First-principles data

With r2SCAN+rVV10, we obtain for MoOCl4 adsorbed on amorphous SiO2 with 4.1 F per nm² (1.45 nm² cell) (remark: one patch of a glass that a learned potential made; the slab has a lower form) a shortest distance from the molecule's Mo to the surface's O of 3.42 angstrom and a Bader net charge of the adsorbate of 0.03 e.

Calculations on MoCl5 adsorbed on a full inhibitor layer of ethanol (bound by EtOH + OH* → C2H5O* + H2O; 3.4 per nm²), less one molecule per cell, on model native oxide of W: a-WO3, 4.1 OH nm⁻² (1.46 nm² cell) with r2SCAN+rVV10 (remark: one patch of a glass that a learned potential made) yield a shortest distance from the molecule's Mo to the surface's O of 2.12 angstrom, a h(Mo) of the precursor above the uppermost heavy atom of the unperturbed layer of 0.3 angstrom and a Bader net charge of the adsorbate of -0.09 e.

Calculations on MoF6 adsorbed on GaN(0001) with 0.75 ML OH + 0.25 ML H2O on the surface Ga atoms (1.05 nm² cell) with r2SCAN+rVV10 (remark: includes a surface proton's move; the polar slab has an unscreened field; the slab has a lower form) yield a shortest distance from the molecule's Mo to the surface's O of 1.80 angstrom, a shortest distance from the molecule's F to the surface's H of 1.49 angstrom, a maximum Mo-F bond strain in the molecule on adsorption of 8 % and a Bader net charge of the adsorbate of -0.60 e.